Calculated properties

harmonic transition-state theory on optB88-vdW//rev-vdW-DF2 run on the reaction SiCl* → Cl* + Si* on Mo(321) (remark: the same calculation in rev-vdW-DF2 missed its lab check on barriers; the saddle is mainly another motion than the bond's breaking) finished: decadic logarithm of the forward rate coefficient in s⁻¹ at 200 °C = 11.9, decadic logarithm of the forward rate coefficient in s⁻¹ at 300 °C = 12.0, decadic logarithm of the forward rate coefficient in s⁻¹ at 400 °C = 12.0, log10 k_b (s⁻¹ per site, unit coverages) at 300 °C = 0.2